DFT results

Within PET-MAD-S 1.6 (machine-learned potential), YAgTeSe (Cmm2) is found to have a speed of sound (shear waves, polycrystal) of 1.944 km/s and a θD from elastic constants of 215.2 K.

Cd5OS4 (I-4m2) was studied in HSE06 hybrid DFT, where its lattice constant a equals 4.081 angstrom, its unit-cell parameter c equals 27.93 angstrom, its calculated density equals 5.043 g/cm3 and its average nearest-neighbor distance equals 2.451 angstrom.

Within vdW-DF-cx, K₂CuIrH₆ (P-3m1, #164) is found to have a mean atomic volume of 14 Å³ per atom.

Within MACE-MPA-0 (machine-learned potential), Ta₂Hf₂Ru (I4/mmm, #139) is found to have a G_Hill of 49.54 GPa, a Young's modulus (Voigt–Reuss–Hill average) of 134.8 GPa, a second-order elastic constant C11 of 279.2 GPa, a second-order elastic constant C12 of 114.6 GPa, a second-order elastic constant C13 of 143.8 GPa and a second-order elastic constant C33 of 156.4 GPa.

Within DFT-LDA, RbPbTlBr₆ (P312, #149) (remark: doubtful: it includes the strain energy of another functional's geometry) is found to have an E_f of -1.2 eV/atom.

InB₄P₃As₂ (R3m, #160) (under 1.5 GPa) was studied in SevenNet-0 (machine-learned potential), where its mean atomic volume equals 15 Å³ per atom.

RbK₂LaBr₆ (R3, #146) was studied in N12, where its min. optical phonon freq. at Γ (imag. as negative) equals 40.42 cm^-1, its ⟨ε∞⟩ equals 2.565, its long-wavelength refractive index n∞ averaged over polarisation directions equals 1.601 and its birefringence (ne − no) equals -0.003.

Within LAK, CuAlSnSe₄ (I-4, #82) ((001)-plane biaxial strain: -1%) is found to have a total energy per atom referenced to zero strain of 1.082 meV per atom and an average in-plane stress (tensile positive) of -0.571 GPa.

Ru2ZnP (P4/mmm) was studied in DFT (PBEsol), where its density of electronic states g(E) within roughly 0.2 eV on either side of the Fermi level equals 0.667 states/eV per atom, its ⟨vF⟩ equals 3.731 10⁵ m/s, its direction-averaged Drude plasma frequency equals 6.489 eV, its basal-plane Drude plasma energy ħω_p equals 6.786 eV, its Drude plasma energy ħω_p along the c axis equals 5.850 eV and its mean ρ0 × λ over crystal directions equals 7.804 10⁻¹⁶ Ω m².

Within HSE06 hybrid DFT, TiSe (P63/mmc) (+0.5% uniaxial strain along [0001]) (remark: without LO-TO splitting) is found to have a top zone-centre optical mode of 276 cm^-1.

Within WC, TiRuCu₄ (F-43m, #216) is found to have a density of electronic states g(E) within roughly 0.2 eV on either side of the Fermi level of 1.054 states/eV per atom.

Within DFT (PBEsol), In₄P₃As (P-43m, #215) is found to have a calculated band gap Eg of 0.3 eV.